Simulation summary

[rMS-RPBEl] monoclinic Ag₄ZnCdAl₂Te₈ (C2, No. 5) (remark: doubtful: it includes the strain energy of another functional's geometry): mixing enthalpy with respect to I4̄ Ag₂ZnAlTe₄ and I4̄ Ag₂CdAlTe₄ = 1.473 meV atom⁻¹